Relaxed structures from a DFT study of randomly placed Si atoms on Al sites in CuAl2 (I4/mcm); 2.9 per 100 lattice sites, or 4% of the Al sites

They can include metastable forms, forms that only their symmetry keeps from distorting, and reference structures, such as a clean host or a free molecule. Many lattices were held, and may come from another functional. Learned potentials proposed many of the starting structures, and made any amorphous part.

A periodic cell (134 Al, 70 Cu and 6 Si atoms), relaxed in PBEsol with the lattice free:
210
Lattice="-11.9665 -5.9837 4.8028 -5.9936 11.9745 -4.8198 -3.0052 -8.987 -12.0548" pbc="T T T"
Cu -8.974 3 -15.662
Al -8.032 -0.949 -14.474
Al -9.932 0.966 -14.476
Cu -9.044 -3.021 -13.297
Cu -11.994 -0.025 -13.278
Cu -8.958 2.992 -13.26
Al -3.967 -6.946 -12.065
Al -13.995 -5.014 -12.08
Al -17.016 -3.955 -12.101
Al -11.039 -3.954 -12.059
Al -18.94 -2.05 -12.099
Al -6.978 -2.035 -12.08
Al -9.964 -0.975 -12.104
Al -14.038 0.949 -12.063
Al -8.039 0.939 -12.07
Al -11.009 2.017 -12.072
Al -8.037 -5.032 -12.046
Al -5.059 -3.946 -12.049
Al -12.958 -2.044 -12.031
Al -15.948 -0.97 -12.033
Al -9.933 5.022 -12.048
Cu -17.959 -5.962 -10.862
Cu -11.982 -5.992 -10.853
Cu -9.005 -2.987 -10.876
Cu -11.979 0 -10.864
Cu -6.004 -0.016 -10.85
Cu -8.981 -8.992 -10.845
Cu -5.985 -5.995 -10.849
Cu -15.016 -2.991 -10.848
Cu -8.997 2.971 -10.846
Al -17 -8.009 -9.66
Al -8.017 -6.942 -9.671
Al -15.898 -5.072 -9.657
Al -9.94 -5.032 -9.683
Al -6.972 -3.959 -9.672
Al -18.819 -3.847 -9.661
Al -5.044 -2.051 -9.662
Al -11.023 -2.042 -9.658
Al -14.018 -0.933 -9.653
Al -15.919 0.979 -9.668
Al -12.929 2.049 -9.663
Al -9.962 -11 -9.638
Al -12.925 -9.932 -9.647
Al -6.929 -9.93 -9.649
Al -11.01 -8.021 -9.616
Al -5.026 -8.016 -9.636
Al -13.995 -6.962 -9.648
Al -3.995 -5.019 -9.605
Al -12.945 -3.948 -9.65
Si -17.002 -2.029 -9.645
Al -8.027 -0.986 -9.631
Al -9.933 0.934 -9.648
Al -6.947 2.02 -9.637
Al -11.026 3.956 -9.649
Al -8.07 5.028 -9.639
Cu -17.964 -5.963 -8.461
Cu -15.004 -2.992 -8.459
Cu -17.96 -0.035 -8.457
Cu -11.972 0.005 -8.452
Cu -14.968 3.001 -8.457
Cu -11.988 -11.99 -8.443
Cu -14.979 -8.996 -8.447
Cu -8.977 -8.958 -8.434
Cu -11.954 -5.995 -8.439
Cu -6.01 -5.964 -8.424
Cu -8.973 -3.029 -8.445
Cu -5.992 -0.04 -8.435
Cu -8.99 2.979 -8.44
Cu -6.011 6.016 -8.446
Si -9.96 -6.966 -7.251
Al -12.955 -2.024 -7.259
Al -15.939 -0.963 -7.27
Al -14.022 0.952 -7.252
Al -17.007 2.03 -7.284
Al -8.027 6.951 -7.256
Al -14.02 -11.035 -7.238
Al -11.033 -9.961 -7.228
Al -12.946 -8.053 -7.238
Al -6.903 -8.047 -7.239
Al -15.926 -6.947 -7.247
Al -8.153 -5.149 -7.24
Al -14.015 -5.04 -7.246
Al -2.016 -5.043 -7.206
Al -17.021 -3.952 -7.219
Si -5.019 -3.976 -7.223
Al -11.048 -3.915 -7.246
Al -6.846 -2.166 -7.234
Al -18.929 -2.036 -7.209
Al -9.932 -0.971 -7.246
Al -3.925 -0.94 -7.233
Al -8.031 0.93 -7.233
Al -11.026 2.043 -7.234
Al -5.045 2.025 -7.241
Al -12.938 3.944 -7.234
Al -6.95 3.946 -7.245
Al -9.93 5.034 -7.238
Cu -11.948 -5.997 -6.052
Cu -11.976 -12.015 -6.026
Cu -14.974 -9.001 -6.033
Cu -8.983 -8.941 -6.05
Cu -6.015 -5.968 -6.042
Cu -14.975 -2.996 -6.047
Cu -8.964 -3.025 -6.044
Cu -3.01 -3.017 -6.027
Cu -17.964 0.02 -6.034
Cu -11.97 0.002 -6.042
Cu -5.982 -0.046 -6.035
Cu -15.001 2.988 -6.043
Cu -8.984 2.985 -6.03
Cu -11.978 5.985 -6.032
Cu -6.001 5.989 -6.031
Cu -8.986 8.975 -6.034
Al -11.012 -8.021 -4.867
Al -3.995 -5.033 -4.858
Al -12.923 -3.945 -4.852
Si -18.947 2.017 -4.859
Al -6.941 2.019 -4.859
Al -5.041 3.953 -4.854
Al -9.939 6.934 -4.851
Al -14.055 -12.897 -4.831
Al -12.925 -9.945 -4.822
Al -14.017 -6.948 -4.847
Al -8.023 -6.93 -4.803
Al -15.921 -5.045 -4.839
Al -9.942 -5.022 -4.801
Al -6.96 -3.954 -4.804
Al -17.016 -2.034 -4.842
Al -11.008 -2.036 -4.833
Al -5.032 -2.037 -4.785
Al -13.998 -0.96 -4.838
Al -8.015 -0.978 -4.847
Al -2.083 -0.928 -4.827
Al -15.897 0.931 -4.84
Al -9.922 0.958 -4.821
Al -3.984 0.983 -4.808
Al -12.924 2.054 -4.841
Al -17.122 3.838 -4.841
Al -10.994 3.964 -4.798
Al -14.018 5.032 -4.828
Al -8.025 5.017 -4.839
Al -6.96 8.01 -4.801
Cu -14.993 -8.999 -3.62
Cu -11.98 -5.994 -3.642
Cu -5.989 -5.987 -3.619
Cu -14.972 -2.988 -3.64
Cu -8.985 -2.988 -3.612
Cu -2.966 -3.009 -3.632
Cu -11.967 0.014 -3.63
Cu -5.995 0.02 -3.608
Cu -14.989 2.991 -3.642
Cu -8.941 3.028 -3.606
Cu -3.026 3.01 -3.618
Cu -11.965 5.998 -3.616
Cu -6.039 5.968 -3.612
Cu -8.976 8.96 -3.619
Al -12.939 -8.038 -2.455
Al -9.949 -6.951 -2.42
Al -13.998 -5.017 -2.437
Al -8.035 -5.038 -2.406
Al -11.03 -3.955 -2.411
Al -5.029 -3.944 -2.429
Al -12.926 -2.032 -2.427
Al -6.941 -2.032 -2.408
Al -0.959 -2.039 -2.39
Al -9.939 -0.957 -2.416
Al -3.943 -0.951 -2.411
Al -15.921 -0.939 -2.436
Al -8.043 0.941 -2.409
Al -14.007 0.962 -2.427
Al -2.049 0.962 -2.414
Al -17.002 2.044 -2.4
Al -11.001 2.061 -2.42
Al -5.126 2.131 -2.41
Al -12.929 3.947 -2.43
Si -6.935 3.934 -2.421
Al -15.943 5.019 -2.445
Al -3.938 5.072 -2.422
Al -9.852 5.155 -2.41
Al -14.017 6.934 -2.409
Si -8.036 6.991 -2.422
Al -11.056 8.061 -2.418
Cu -11.982 -6.022 -1.225
Cu -14.964 -2.988 -1.233
Cu -8.984 -2.994 -1.2
Cu -11.966 0.01 -1.217
Cu -5.989 0.025 -1.205
Cu -14.963 2.992 -1.222
Cu -8.938 3.029 -1.222
Cu -3.022 3.008 -1.214
Cu -11.96 6 -1.212
Al -9.945 -5.043 -0.012
Al -12.937 -3.951 -0.019
Al -6.936 -3.943 -0.005
Al -11.025 -2.044 -0.001
Al -5.025 -2.032 -0.006
Al -2.035 -0.954 0.009
Al -14.017 -0.939 -0.022
Al -8.026 -0.949 0.001
Al -15.936 0.966 -0.006
Al -9.921 0.968 -0.018
Al -3.947 0.963 -0.016
Al -6.939 2.034 0.032
Al -12.908 2.06 -0.018
Al -17.002 3.954 0.002
Cu -11.985 -6.011 1.177
Cu -8.98 -2.996 1.206
Cu -11.967 0.003 1.193
Al -11.033 -3.952 2.389
Al -12.934 -2.037 2.392
Cu -11.978 -5.989 3.596

A periodic cell (134 Al, 70 Cu and 6 Si atoms), relaxed in PBEsol with the lattice free:
210
Lattice="-2.9512 -3.0479 -12.1249 -2.9818 -14.9499 2.3608 -14.9088 3.0079 2.4724" pbc="T T T"
Cu -5.943 -6.044 -10.915
Cu -8.928 -3.029 -10.897
Cu -2.976 -3.036 -10.916
Al -6.922 -15.979 -9.792
Al -7.961 -13.001 -9.748
Al -9.848 -11.081 -9.717
Al -6.898 -9.985 -9.739
Al -11.047 -8.162 -9.707
Al -4.992 -8.073 -9.711
Al -7.985 -6.983 -9.722
Al -9.873 -5.064 -9.693
Al -3.913 -5.08 -9.706
Al -12.851 -3.993 -9.684
Al -6.891 -3.993 -9.689
Al -10.961 -2.067 -9.664
Al -4.991 -2.064 -9.688
Al -13.96 -1 -9.667
Cu -8.919 -14.997 -8.533
Cu -11.951 -11.952 -8.514
Cu -5.95 -12.034 -8.526
Cu -14.835 -9.056 -8.493
Cu -8.952 -9.016 -8.523
Cu -17.866 -6.033 -8.464
Cu -11.901 -6.042 -8.487
Cu -5.944 -6.029 -8.49
Cu -14.885 -3.034 -8.459
Cu -8.918 -3.018 -8.472
Cu -2.958 -3.042 -8.498
Al -10.946 -15.937 -7.317
Al -18.852 -14.039 -7.291
Al -12.84 -14.026 -7.308
Al -6.908 -14.026 -7.282
Si -15.846 -12.958 -7.307
Al -9.89 -12.938 -7.341
Al -19.898 -11.069 -7.28
Al -14.018 -11.134 -7.292
Al -7.964 -11.026 -7.321
Al -5.006 -9.986 -7.335
Al -16.917 -9.937 -7.291
Al -18.83 -8.056 -7.263
Al -6.915 -8.06 -7.33
Al -15.831 -6.987 -7.265
Al -9.884 -6.995 -7.296
Al -3.932 -6.998 -7.265
Al -13.929 -5.063 -7.256
Al -7.973 -5.064 -7.267
Al -16.92 -3.983 -7.252
Al -10.956 -3.973 -7.271
Al -4.993 -3.993 -7.277
Al -12.86 -2.052 -7.255
Al -6.877 -2.052 -7.26
Al -9.891 -0.987 -7.259
Al -10.927 -9.971 -7.243
Al -12.849 -8.053 -7.244
Al -15.832 -0.975 -7.25
Cu -14.898 -14.941 -6.103
Cu -8.92 -14.945 -6.104
Cu -17.835 -11.998 -6.086
Cu -11.904 -11.989 -6.09
Cu -5.979 -11.988 -6.083
Cu -14.883 -9.027 -6.071
Cu -8.892 -9.021 -6.068
Cu -11.897 -6.007 -6.053
Cu -5.937 -6.046 -6.064
Cu -8.907 -3.01 -6.053
Cu -2.965 -3.022 -6.075
Cu -17.872 -6.014 -6.04
Cu -14.891 -3.02 -6.04
Cu -11.909 -0.017 -6.033
Al -6.884 -15.947 -4.92
Al -16.903 -14.005 -4.9
Al -10.984 -14.03 -4.89
Al -4.976 -14.033 -4.901
Si -7.967 -12.951 -4.893
Al -19.9 -12.935 -4.866
Al -9.777 -11.124 -4.87
Al -3.92 -11.078 -4.884
Al -18.833 -9.96 -4.851
Al -12.859 -9.957 -4.88
Al -6.786 -9.838 -4.875
Si -4.975 -8.022 -4.871
Al -8.007 -6.944 -4.865
Al -3.901 -5.032 -4.857
Al -6.864 -3.958 -4.858
Al -13.918 -12.934 -4.844
Al -15.832 -11.024 -4.83
Al -16.917 -8.043 -4.839
Al -10.938 -8.043 -4.85
Al -13.943 -6.955 -4.845
Al -15.86 -5.05 -4.82
Al -9.885 -5.027 -4.845
Al -12.85 -3.962 -4.837
Al -16.929 -2.068 -4.816
Al -10.947 -2.047 -4.834
Al -4.969 -2.007 -4.829
Al -13.938 -0.977 -4.824
Al -7.957 -0.954 -4.836
Al -15.841 0.934 -4.809
Cu -8.922 -14.935 -3.7
Cu -17.866 -11.99 -3.656
Cu -11.885 -11.97 -3.666
Cu -5.985 -11.978 -3.681
Cu -8.9 -9 -3.662
Cu -3.014 -9.005 -3.679
Cu -5.942 -6.028 -3.667
Cu -14.883 -8.979 -3.636
Cu -17.916 -6.006 -3.611
Cu -11.906 -5.999 -3.63
Cu -14.885 -3.01 -3.618
Cu -8.905 -2.997 -3.636
Cu -2.961 -2.982 -3.643
Cu -11.913 -0.005 -3.61
Al -5.016 -15.918 -2.525
Al -6.93 -13.99 -2.519
Al -15.838 -12.921 -2.452
Al -9.897 -12.924 -2.457
Al -10.927 -9.958 -2.452
Al -3.934 -6.968 -2.487
Al -12.859 -13.999 -2.448
Al -3.972 -12.964 -2.444
Al -13.917 -11.009 -2.434
Al -7.969 -10.996 -2.45
Al -5.015 -9.985 -2.421
Al -16.914 -9.948 -2.434
Al -12.852 -8.037 -2.427
Al -6.906 -8.036 -2.418
Al -9.875 -6.963 -2.426
Al -15.861 -6.943 -2.417
Al -13.936 -5.043 -2.409
Al -7.969 -5.033 -2.439
Al -2.031 -5.047 -2.447
Al -16.915 -3.953 -2.407
Al -4.999 -3.958 -2.447
Al -10.956 -3.946 -2.425
Al -0.927 -2.077 -2.428
Al -12.864 -2.041 -2.402
Al -6.88 -2.02 -2.417
Al -15.846 -0.967 -2.399
Al -9.895 -0.969 -2.409
Al -3.81 -0.875 -2.417
Al -13.947 0.956 -2.382
Cu -8.897 -14.917 -1.25
Cu -2.983 -8.99 -1.255
Cu -17.872 -11.971 -1.223
Cu -11.896 -11.959 -1.222
Cu -5.995 -12.038 -1.229
Cu -14.9 -8.971 -1.211
Cu -8.938 -8.997 -1.214
Cu -11.906 -5.993 -1.209
Cu -5.946 -5.987 -1.242
Cu -14.895 -3 -1.191
Cu -8.919 -2.98 -1.211
Cu -2.976 -2.986 -1.225
Cu -11.919 0.009 -1.183
Cu -5.922 0.047 -1.213
Si -8.015 -12.902 -0.051
Al -10.988 -14.013 -0.028
Si -4.97 -14.007 -0.045
Al -13.951 -12.908 -0.031
Al -9.816 -11.079 -0.014
Al -15.864 -11.005 -0.004
Al -3.936 -11.022 -0.038
Al -12.857 -9.915 -0.003
Al -6.888 -9.914 -0.015
Al -16.956 -8.039 0.01
Al -10.941 -8.002 0.022
Al -4.992 -8.005 -0.038
Al -13.943 -6.93 -0.002
Al -7.988 -6.935 -0.042
Al -2.038 -6.947 -0.03
Al -15.868 -5.035 0.009
Al -9.885 -5.01 -0.026
Al -3.937 -5.026 -0.011
Al -0.959 -3.962 -0.015
Al -12.86 -3.948 0.013
Al -6.906 -3.947 0.001
Al -10.961 -2.025 0.014
Al -4.992 -1.999 -0.02
Al -13.94 -0.971 0.023
Al -2.049 -0.961 0.023
Al -7.984 -0.942 0.005
Al -9.9 0.97 0.044
Cu -17.914 -11.955 1.205
Cu -11.916 -11.964 1.188
Cu -6.006 -12.006 1.156
Cu -14.904 -8.972 1.206
Cu -8.935 -8.957 1.199
Cu -2.98 -8.989 1.172
Cu -11.884 -5.98 1.22
Cu -5.991 -5.983 1.189
Cu -14.906 -3.002 1.233
Cu -8.939 -3.004 1.221
Cu -11.937 0.011 1.24
Al -6.934 -13.98 2.397
Al -15.86 -12.894 2.403
Al -9.912 -12.898 2.417
Al -13.943 -10.985 2.433
Al -8.001 -10.975 2.421
Al -16.92 -9.909 2.418
Al -10.972 -9.938 2.361
Al -12.89 -8.01 2.394
Al -15.853 -6.925 2.421
Si -9.913 -6.945 2.416
Al -13.932 -5.023 2.437
Al -10.995 -3.914 2.433
Al -12.895 -2.015 2.45
Al -13.968 0.973 2.462
Cu -17.926 -11.951 3.613
Cu -11.949 -11.918 3.626
Cu -14.885 -8.966 3.639

A periodic cell (134 Al, 70 Cu and 6 Si atoms), relaxed in PBEsol with the lattice free:
210
Lattice="12.0315 -6.0071 -0.0054 -2.97 -8.9242 12.0712 -2.965 -8.9358 -12.0789" pbc="T T T"
Cu -2.964 -8.964 -10.862
Al 7.001 -13.971 -9.661
Al -0.887 -9.871 -9.667
Al 4.007 -12.878 -9.637
Al 2.081 -10.974 -9.638
Cu 9.051 -14.979 -8.474
Cu 3.037 -14.907 -8.467
Cu 0.022 -11.927 -8.471
Cu 3.046 -8.947 -8.453
Cu 6.049 -11.944 -8.448
Al 7.023 -15.909 -7.295
Al -0.942 -13.941 -7.264
Al 2.082 -12.875 -7.263
Al 8.09 -12.922 -7.254
Al 5.103 -13.993 -7.248
Al -1.973 -10.961 -7.227
Al 4.011 -10.985 -7.239
Al 0.996 -9.892 -7.242
Al 6.997 -9.917 -7.241
Al -0.936 -7.999 -7.246
Cu 6.06 -17.943 -6.078
Cu 9.045 -14.953 -6.052
Cu 3.042 -14.922 -6.054
Cu 6.056 -11.96 -6.032
Cu 0.052 -11.932 -6.042
Cu 3.041 -8.952 -6.035
Cu 0.032 -5.962 -6.042
Al 8.103 -16.992 -4.858
Al 5.09 -15.906 -4.853
Al 7.057 -19.95 -4.841
Al 2.115 -16.972 -4.849
Al -0.902 -15.829 -4.839
Al 1.014 -13.957 -4.837
Al 7.003 -13.999 -4.83
Al -2.001 -12.894 -4.828
Al 4.001 -12.891 -4.84
Al 2.084 -10.988 -4.829
Al 8.095 -11.01 -4.824
Al -0.919 -9.888 -4.83
Al 5.088 -9.916 -4.822
Al 0.992 -8 -4.833
Al 7 -8.023 -4.822
Al -2.018 -6.908 -4.843
Al 3.993 -6.922 -4.828
Al -0.941 -3.929 -4.829
Cu 6.065 -17.953 -3.644
Cu -2.976 -14.946 -3.616
Cu 3.047 -14.936 -3.639
Cu 9.057 -14.944 -3.637
Cu 6.053 -11.955 -3.617
Cu 0.035 -11.936 -3.625
Cu 3.04 -8.953 -3.619
Cu 9.056 -8.975 -3.616
Cu 0.032 -5.961 -3.63
Al 7.008 -15.904 -2.468
Al 5.222 -20.039 -2.42
Al 2.112 -18.863 -2.417
Al 4.037 -16.954 -2.409
Al -1.948 -16.933 -2.397
Si -4.969 -15.854 -2.419
Al 1.017 -15.868 -2.42
Al -0.919 -13.971 -2.415
Al 5.086 -13.988 -2.449
Al 2.087 -12.89 -2.422
Al 8.085 -12.919 -2.399
Al -3.894 -12.844 -2.427
Al -1.996 -10.957 -2.418
Al 4.009 -10.999 -2.409
Al 10.003 -11.022 -2.421
Al 0.983 -9.895 -2.419
Al 7.005 -9.92 -2.404
Al -0.941 -7.993 -2.419
Al 5.085 -8.012 -2.404
Al 11.105 -8.029 -2.408
Al 2.091 -6.903 -2.416
Al 8.067 -6.945 -2.414
Al 4.012 -5.007 -2.395
Al 1.001 -3.932 -2.419
Cu 3.088 -20.889 -1.222
Cu 0.083 -17.918 -1.217
Cu 6.075 -17.914 -1.226
Cu -2.983 -14.901 -1.216
Cu 3.075 -14.92 -1.211
Cu 9.021 -14.937 -1.217
Cu 6.066 -11.981 -1.198
Cu 0.035 -11.932 -1.209
Cu 3.034 -8.963 -1.208
Cu 9.053 -8.96 -1.204
Cu 0.033 -5.966 -1.224
Cu 6.027 -5.949 -1.2
Cu 3.072 -3.003 -1.207
Al 5.109 -21.838 0.02
Al 0.946 -20.019 -0.012
Al 7.029 -19.933 0.018
Al 4.038 -18.856 -0.031
Al -1.992 -18.787 -0.024
Al 2.115 -16.952 -0.009
Al 8.123 -16.998 -0.012
Al -3.922 -16.901 -0.022
Al -0.903 -15.857 -0.01
Al 5.204 -15.78 -0.015
Al 1.015 -13.964 0.002
Si 7.03 -13.97 -0.009
Al -1.996 -12.88 -0.005
Al 3.981 -12.861 -0.005
Al 2.067 -10.976 0
Al 8.11 -10.983 0.004
Al -0.937 -9.881 -0.008
Al 5.099 -9.908 -0.007
Al 0.985 -7.993 0.002
Al 7.003 -8 0.004
Al 10.021 -6.96 0.026
Al -2.003 -6.894 -0.02
Al 3.971 -6.931 -0.007
Al 8.102 -5.07 0.005
Al 2.045 -5.015 0.004
Si 5.048 -3.958 0
Al -0.925 -3.917 -0.039
Al 0.998 -2.029 -0.029
Cu 3.047 -20.868 1.193
Cu 0.067 -17.903 1.191
Cu 6.065 -17.881 1.194
Cu -2.954 -14.899 1.204
Cu 3.084 -14.911 1.196
Cu 9.032 -14.94 1.178
Cu 6.058 -11.96 1.195
Cu 0.034 -11.917 1.21
Cu 3.038 -8.956 1.208
Cu 9.073 -8.958 1.216
Cu 0.023 -5.934 1.199
Cu 6.011 -5.948 1.193
Cu 3.024 -2.985 1.193
Al 8.065 -12.939 2.345
Al 5.107 -19.923 2.402
Al 2.109 -18.84 2.391
Al -1.955 -16.909 2.415
Al 4.037 -16.933 2.396
Al 7.016 -15.885 2.43
Al -5.007 -15.832 2.407
Al 1.021 -15.847 2.398
Al 5.094 -13.967 2.438
Al -0.908 -13.95 2.417
Al -3.919 -12.851 2.415
Al 2.093 -12.87 2.408
Al -2.015 -10.955 2.411
Al 4.019 -10.982 2.413
Al 9.982 -11.047 2.37
Al 0.975 -9.871 2.412
Al 7.017 -9.916 2.425
Al -0.959 -7.96 2.409
Al 5.081 -8.011 2.409
Si 11.071 -8.024 2.4
Al 2.066 -6.891 2.404
Al 8.046 -6.928 2.414
Al 3.986 -4.999 2.375
Al 0.879 -3.829 2.398
Cu 6.071 -17.914 3.622
Cu -2.958 -14.891 3.617
Cu 3.052 -14.901 3.621
Cu 9.05 -14.907 3.61
Cu 0.049 -11.91 3.624
Cu 6.088 -11.929 3.616
Cu 9.062 -9.002 3.605
Cu 3.024 -8.941 3.618
Cu -0.017 -5.923 3.61
Al 7.032 -19.946 4.828
Al 8.113 -16.952 4.831
Al 2.113 -16.935 4.826
Al 5.092 -15.884 4.828
Al -0.891 -15.834 4.826
Al 7.004 -14.008 4.82
Al 1.021 -13.933 4.837
Al 4.007 -12.856 4.828
Al -1.995 -12.845 4.828
Si 8.078 -10.984 4.811
Al -0.936 -9.868 4.795
Al 5.061 -9.891 4.822
Al 0.976 -7.968 4.791
Al 6.982 -8.003 4.806
Al 3.956 -6.91 4.823
Al -2.117 -6.801 4.835
Al 2.072 -10.96 4.853
Al -0.912 -3.913 4.855
Cu 6.074 -17.903 6.039
Cu 3.07 -14.907 6.037
Cu 0.057 -11.876 6.045
Cu 6.089 -11.938 6.005
Cu -2.937 -8.903 6.036
Cu 2.995 -8.948 6.039
Cu -0.008 -5.993 6.038
Al 7.049 -15.87 7.242
Al 5.121 -13.971 7.227
Al -0.893 -13.937 7.233
Al 2.123 -12.876 7.241
Al 8.101 -12.916 7.234
Al -2.01 -10.96 7.249
Al 4.056 -10.985 7.228
Si 1.011 -9.892 7.247
Al 7.021 -9.938 7.209
Al -0.837 -8.08 7.244
Cu 0.072 -11.899 8.439
Cu 6.098 -11.945 8.44
Cu 3.024 -8.954 8.429
Cu 3.067 -14.911 8.453
Cu -2.917 -8.9 8.461
Al 7.009 -13.997 9.649
Al 4.029 -12.869 9.613
Al 2.094 -10.963 9.598
Al -0.898 -9.896 9.676
Cu -2.962 -8.897 10.864
